Simulation summary

A defect pair of substitutional silicon on the indium site and a phosphorus-site vacancy in zinc-blende InP (charge 0, Cs symmetry, local vibrational mode: the 2nd highest of 6) was studied in r2SCAN meta-GGA, where its ²⁸Si→³⁰Si isotope shift of the harmonic frequency for the defect's Si atom equals -4.4 cm-1.
Within r2SCAN meta-GGA, a defect pair of substitutional boron on the gallium site and substitutional manganese on the gallium site in alpha-GaN (charge +1, C1 symmetry, local vibrational mode: the 7th highest of 10, mostly of atoms other than the defect's B, in a phonon gap) (remark: its lab check passed, but had no case like this) is found to have a ¹¹B→¹⁰B isotope shift of the harmonic frequency for the defect's B atom of 1.2 cm-1 and a Δω_harm (¹⁴N → ¹⁵N at a nearby N site) of -5.8 cm-1.
Within r2SCAN meta-GGA, N on As's site next to a vacancy of As in zinc-blende GaAs (F-43m) (charge +3, Cs symmetry, local vibrational mode: the highest of 3, mainly a stretch of Ga-N) is found to have a ν_harm(¹⁵N) − ν_harm(¹⁴N) for isotopic substitution of the defect N of -16.5 cm-1.